A Zr atom occupying a C lattice site (ZrC) in 4H-silicon carbide in P6_3mc, no. 186 (4H structure, Zr displaced from the quasi-cubic C site on relaxation, defect charge +1, 1 unpaired spin, no electron-phonon scattering, defect density 1e20 cm^-3, orientationally averaged) was studied in PBEsol (partly with r2SCAN force constants) + T-matrix and Boltzmann transport (remark: the same calculation in r2SCAN missed its lab check on dopants that give free carriers; leaves out scattering by the defect's spin or reorientation; from a small supercell, whose images affect the defect strongly), where its lattice thermal conductivity κ_L at 300 K in the mass-only approximation for defect scattering equals 168 W/(m·K).